Calculated properties

With LC-ωPBE-D3(BJ)/SMD//B3LYP-D4, we obtain for the H3PO4-mediated scission of the Si–O bond of Si(C2H5)(OH)2-OSiH3, a cluster model of a low-κ film or a silane monolayer, in water (1 M etchant, 3 more waters treated explicitly, associative channel) (remark: this method missed its lab check) a Gibbs energy of the product complex relative to the separated reactants (25 °C) of 24.0 kJ/mol.
Calculations on the reaction Ni(dmap)* → Ni* + dmap* on Al-terminated NiAl(100) (dmap: 1-dimethylamino-2-propoxide) with harmonic transition-state theory on r²SCAN+rVV10//rev-vdW-DF2 (remark: the same calculation in rev-vdW-DF2 missed its lab check on barriers) yield a log10 of the forward rate constant in s⁻¹ (200 °C) of 5.6, a log10 of the forward rate constant in s⁻¹ (300 °C) of 7.0, a log10 of the forward rate constant in s⁻¹ (400 °C) of 7.9 and a log10 of the backward rate constant in s⁻¹ (300 °C, per site at unit coverages) of 9.6.
With HSE06 hybrid DFT, we obtain for Li on C's site in 4H-SiC (P63mc) (4H polytype, quasi-cubic (k) C site, charge +1, Li relaxed off the site, like an interstitial beside a vacancy) (remark: from a small supercell, whose images affect the defect strongly) a distance from Li to Si (the 3rd to 4th nearest Si among the neighbors of Li and of its starting site) of 2.30 Å, a stretching force constant between Li and Si (the 3rd to 4th nearest Si among the neighbors of Li and of its starting site) of 4.2 eV/Å², a distance from Li to Si (the 5th nearest Si among the neighbors of Li and of its starting site) of 2.33 Å, a stretching force constant between Li and Si (the 5th nearest Si among the neighbors of Li and of its starting site) of 3.6 eV/Å², a distance from Li to Si (the 6th nearest Si among the neighbors of Li and of its starting site) of 2.35 Å and a stretching force constant between Li and Si (the 6th nearest Si among the neighbors of Li and of its starting site) of 3.9 eV/Å².
Calculations on the band of the rock of CH3 bonded to Al (mixed with the rock of CH3 bonded to Al and Hf; 2 modes per cell) at the reacting site after the step O-H* + AlMe3 → O-AlMe2* + CH4 on hydroxylated monoclinic HfO2(-111), with 2.3 terminal OH and 2.3 bridging OH per nm² (1.3 nm² cell) with r²SCAN+rVV10 (remark: such values missed their lab check in r2SCAN+rVV10; the product may have lower forms) yield a harmonic wavenumber (intensity-weighted mean) of 684 cm-1 and a harmonic wavenumber with D in place of H of 588 cm-1.
Calculations on the transition state of the gas-phase reaction Ru(cyclo[CHCHCHCHN])(EtCp) + SiH(OSiH3)3 → RuH(cyclo[CHCHCHCHN]) + Si(OSiH3)3(cyclo[C(CH2CH3)CHCHCHCH]) (singlet path, step 2 of 2; second reactant: a molecular model of a hydride; surface modeled: silica) with ωB97X-D3(BJ) yield a magnitude of the imaginary frequency of 140 cm-1, a Ru-Si distance (additional bond between the two reactants) of 2.67 Å, a Ru-Si Mayer bond order (additional bond between the two reactants) of 0.34 and a total Hirshfeld charge on the first reactant's atoms of 0.36 e.
With TASK, we obtain for a missing As atom near the Al2O3/In0.5Ga0.5As(001) interface, As-terminated on the In0.5Ga0.5As side (1.1 Å into the In0.5Ga0.5As from interface 1, the upper As-terminated (001) face of In0.5Ga0.5As against Al2O3, at a site bonded to 1 Al + 1 Ga + 1 In) (remark: one site in one model; one charge is only metastable; not converged with the cell's size; a charge may be bound only by the small cell; the same calculation in HSE06 missed its lab check) a transition level above valence band of In0.5Ga0.5As (+1/0) of 0.91 eV.
With r2SCAN meta-GGA, we obtain for an O atom (bonded to 3 Ga; 2.00 Å from the defect) at an O vacancy (charge +2; the missing O was bonded to 3 Ga; nearest metals Ga at 1.7 Å, Ga at 2.4 Å, Ga at 2.7 Å, Ga at 2.9 Å and Ga at 3.2 Å) in amorphous Ga-Zn-O with Ga:Zn = 5:1 (remark: not checked against measurements; a learned potential made the glass; without the cell's charged background, about 0.2 eV higher per unit of positive charge; with the core hole its sign may differ) an initial-state O 1s binding-energy shift (relative to its element's mean in the defect-free film) of 0.43 eV and an initial-state O 1s binding-energy shift (relative to the same atom without the defect) of 0.47 eV.
With DD-RSH-CAM, we obtain for interstitial Fe in InAl3P4 (P-43m) (an ordered alloy) (remark: a lower state may be missing; less sure for a partly filled d or f shell; this method missed its lab check) a transition level above valence band (+2/+1) of 1.62 eV, a transition level below conduction band (+2/+1) of 0.93 eV, a transition level above valence band (+1/0) of 2.46 eV and a transition level below conduction band (+1/0) of 0.09 eV.